First-principles data

Task: estimate the PET-MAD-S 1.6 (machine-learned potential) result for BaAgAs in P6_3/mmc.
Answer: bulk modulus 50 GPa

Task: estimate the PET-MAD-S 1.6 (machine-learned potential) result for ZnCdTi2C2Se2 in Pmm2 (1 + 1 superlattice).
Answer: bulk modulus 88 GPa

Q: What does PET-OMAD-S (machine-learned potential) give for TiMoSi2 in P-6m2?
A: The bulk modulus is 158 GPa.

Task: estimate the SevenNet-0 (machine-learned potential) result for CsCl-type LiAg in Pm-3m.
Answer: bulk modulus 40 GPa

Task: estimate the DFT-r2SCAN result for KSnSb in P6_3mc.
Answer: bulk modulus 24 GPa

Q: What does MACE-MPA-0 (machine-learned potential) give for Hf3Zr3C2N2 in R32 (superlattice with 1/1 periodicity)?
A: The bulk modulus is 210 GPa.

Task: estimate the PET-OMat-S (machine-learned potential) result for ZrNbHfCN2 in Pmmn (superlattice with 2/2 periodicity).
Answer: bulk modulus 249 GPa

Q: What does MACE-MPA-0 (machine-learned potential) give for Y2TaNbO8 in P-1 (superlattice with 2/2 periodicity)?
A: The bulk modulus is 138 GPa.